rigid-ion Morse (force field) gives Zr2SrBaO6 (P4/mmm) a mixing energy relative to BaZrO3 and SrZrO3 in the Pm-3m structure of 0.056 meV per atom.